{"compound": "Ba2AgAu3Bi4", "space_group": "P-4m2, tetragonal", "method": "r2SCAN+rVV10", "nearest-neighbour Au–Bi distance [Å]": 2.77, "nearest-neighbour Ag–Bi distance [Å]": 2.90, "nearest-neighbour Ba–Ag distance [Å]": 3.74}
{"compound": "Cu4ZrSe4", "space_group": "I-42m, tetragonal", "method": "r²SCAN", "nearest-neighbour Cu–Se distance [Å]": 2.44, "nearest-neighbour Zr–Se distance [Å]": 2.54}